Task: estimate the r2SCAN + T-matrix and Boltzmann transport result for Zr on C's site in 3C-SiC in F-43m (charge +2, Zr relaxed off the site, like an interstitial beside a vacancy, no free-carrier scattering, 1e20 defects/cm³) (remark: this method missed its lab check on dopants that give free carriers; may not be converged in the phonon mesh).
Answer: lattice thermal conductivity at 300 K (with only the defect's mass change) 215 W/(m K)

Q: What does HSE06 (partly with r2SCAN force constants) + T-matrix and Boltzmann transport give for Na substituting for Al in AlN (charge -2, no free-carrier scattering, 1e20 defects/cm³, averaged over directions) (remark: the same calculation in r2SCAN missed its lab check on dopants that give free carriers; the defect's scattering is probably a little low)?
A: The lattice thermal conductivity at 300 K (free paths limited by boundaries to 20 nm) is 27.9 W/(m K), the lattice thermal conductivity at 300 K (free paths limited by boundaries to 100 nm) is 57.8 W/(m K) and the lattice thermal conductivity at 300 K (free paths limited by boundaries to 1000 nm) is 104 W/(m K).

Q: What does PBEsol (partly with r2SCAN force constants) + T-matrix and Boltzmann transport give for P substituting for Al in α-Al2O3 (charge -2, P relaxed off the site, no free-carrier scattering, 1e20 defects/cm³, averaged over directions) (remark: the same calculation in r2SCAN missed its lab check on dopants that give free carriers; the defect's scattering is probably a little low)?
A: The lattice thermal conductivity at 300 K (free paths limited by boundaries to 20 nm) is 9.58 W/(m K), the lattice thermal conductivity at 300 K (free paths limited by boundaries to 100 nm) is 14.5 W/(m K) and the lattice thermal conductivity at 300 K (free paths limited by boundaries to 1000 nm) is 21.1 W/(m K).

Task: estimate the HSE06 (partly with r2SCAN force constants) + T-matrix and Boltzmann transport result for F substituting for As in InAs (charge +2, F relaxed off the site, no free-carrier scattering, 1e20 defects/cm³) (remark: the same calculation in r2SCAN missed its lab check on dopants that give free carriers).
Answer: lattice thermal conductivity at 300 K (with only the defect's mass change) 24.7 W/(m K)

Q: What does HSE06 (partly with r2SCAN force constants) + T-matrix and Boltzmann transport give for a Mo substitutional in cubic diamond (C) (charge -1, 1 unpaired electron, no free-carrier scattering) (remark: the same calculation in r2SCAN missed its lab check on dopants that give free carriers; leaves out scattering by the defect's spin or reorientation; rough, as its electronic state depends on the k-points; the force constants are rough)?
A: The lattice thermal conductivity at 300 K (1e17 defects/cm³) is 2580 W/(m K), the lattice thermal conductivity at 300 K (1e18 defects/cm³) is 2370 W/(m K), the lattice thermal conductivity at 300 K (1e19 defects/cm³) is 1570 W/(m K) and the lattice thermal conductivity at 300 K (1e20 defects/cm³) is 505 W/(m K).

Task: estimate the PBEsol (partly with r2SCAN force constants) + T-matrix and Boltzmann transport result for the Zn interstitial in GaN (charge +2, no free-carrier scattering, averaged over directions) (remark: the same calculation in r2SCAN missed its lab check on dopants that give free carriers; the defect's scattering is probably a little low).
Answer: lattice thermal conductivity at 300 K (1e17 defects/cm³) 224 W/(m K), lattice thermal conductivity at 300 K (1e18 defects/cm³) 218 W/(m K), lattice thermal conductivity at 300 K (1e19 defects/cm³) 181 W/(m K), lattice thermal conductivity at 300 K (1e20 defects/cm³) 93.9 W/(m K) and lattice thermal conductivity at 300 K (1e21 defects/cm³) 35.5 W/(m K)

Q: What does r2SCAN + T-matrix and Boltzmann transport give for Nb substituting for Si in beta-Si3N4 in P63/m (charge +1, no free-carrier scattering, 1e20 defects/cm³) (remark: this method missed its lab check on dopants that give free carriers; the defect's scattering is probably a little low; may not be converged in the phonon mesh; this method makes the pure crystal's conductivity far too high)?
A: The lattice thermal conductivity at 300 K (perpendicular to c) is 59.5 W/(m K) and the lattice thermal conductivity at 300 K (along c) is 111 W/(m K).

Q: What does r2SCAN + T-matrix and Boltzmann transport give for Be substituting for Ga in GaAs (charge -1, no free-carrier scattering, 1e20 defects/cm³) (remark: this method missed its lab check on dopants that give free carriers)?
A: The lattice thermal conductivity at 300 K (with only the defect's mass change) is 35.0 W/(m K).